{"compound": "the gas-phase dissociative electron attachment e⁻ + B2(OH)4 → HOBB(OH)2 + OH⁻", "system": "parent molecule: tetrahydroxydiboron", "method": "B2GP-PLYP-D3(BJ)//ωB97X-D3(BJ)", "remark": "not checked against measurements", "reaction threshold energy from thermochemistry at 0 K [eV]": 4.52}